Formula	Symmetry	Case	Method	Directionally averaged hole effective mass (harmonic mean) [mₑ]
monoclinic C20H14S2	P21/c	at 4 GPa	r²SCAN+D3(BJ)	1.316
hexagonal RbPbP	P63mc	on the lattice of RbPbAs	rSCAN	0.538